Computed values

1. amorphous InGaZnO4 of low density (5.53 g/cm³), O atom (bonded to 1 In, 1 Ga and 1 Zn; 2.78 Å from the defect) at an O vacancy holding two H (charge 0; as two H on metals; the missing O was bonded to 1 In and 2 Ga; nearest metals Ga at 1.6 Å, In at 2.2 Å, Ga at 2.5 Å, Zn at 2.9 Å and Ga at 3.6 Å): LAK on r²SCAN geometries (remark: such values missed their lab check; a learned potential made the glass) quadrupole coupling C_Q of ¹⁷O 4.84 MHz